formula, system, functional, remark, "E_bind per atom, free-atom reference (positive = stable) [eV]"
RuO2(110)-supported Nb_2 cluster (bare support), "lowest energy found, reactions with the surface allowed", PBEsol, "the same calculation in r2SCAN+rVV10 missed its lab check; it reacts with the surface, and a lower structure may well be missing; the program warned about an electronic state; the slab's magnetism may be an artefact", 10.35